Computed values

Formula  Symmetry  Case  Theory  Remark  Result
yttrium hexaboride  No. 221  N_{B}, 1 in 48  r²SCAN+D3(BJ)-ATM+SOC  -  density of states N(E) averaged over approximately EF ± 0.4 eV 0.135 states/eV per atom
Nb1 Ru5 Si4 (101) surface  No. 123  8.6 Å film  r2SCAN  doubtful  density of states N(E) averaged over approximately EF ± 0.2 eV 0.465 states/eV per atom